Simulation summary

chalcopyrite silver gallium telluride / r2SCAN meta-GGA / heat of formation: -0.34 eV per atom; vs experiment: formation enthalpy -140.2 kJ/mol
Ga5AgS4Se4 (space group P-42m) / PET-OMat-S (machine-learned potential) / mean atomic volume: 24.4 Å³ per atom
InRu3Ta2 (space group P4/mmm) / PET-MAD-S 1.6 (machine-learned potential) (remark: without LO-TO splitting) / highest Γ-point phonon frequency: 206 1/cm
RhAsO4 (space group Cmmm) / MS-PBEl / average DOS within approximately ±0.2 eV of the Fermi level: 0.122 states/eV per atom
NiRhY (space group Imma) / r2SCAN meta-GGA / average DOS within approximately ±0.2 eV of the Fermi level: 0.851 states/eV per atom / polarization-averaged intraband plasma energy: 3.841 eV / ⟨ρλ⟩ (orientational average): 11.12 10⁻¹⁶ Ω m²
HfCu2MgTe4 (space group I-42m), biaxially strained by -3% in the (001) plane / r²SCAN+D3(BJ) / min. optical phonon freq. at Γ (imag. as negative): 40.39 1/cm
HgCd2Mg2Se5 (space group Imm2) / r2SCAN meta-GGA (remark: without LO-TO splitting) / highest Γ-point phonon frequency: 291 1/cm
A-lanthanum oxide, applied [0001]–[11-20] shear of +1.2% / r2SCAN meta-GGA / energy relative to the unstrained structure: 0.457 meV atom⁻¹ / stress in shear: 0.761 GPa